First-principles data

monoclinic HfGeSi₂O₈ in P2₁ / r2SCAN (remark: doubtful: the cell and its end members may not have kept one structure) / mixing energy relative to HfSiO₄ and GeSiO₄ in the P21 structure: 5.868 meV atom⁻¹
triclinic HfGe₃Si₄O₁₆ in P1 / r2SCAN (remark: doubtful: the cell and its end members may not have kept one structure) / mixing energy relative to HfSiO₄ and GeSiO₄ in the P21 structure: 7.625 meV atom⁻¹
triclinic Hf₃GeSi₄O₁₆ in P1 / MACE-MPA-0 (machine-learned potential) (remark: doubtful: the cell and its end members may not have kept one structure) / mixing energy relative to HfSiO₄ and GeSiO₄ in the P21 structure: -14.07 meV atom⁻¹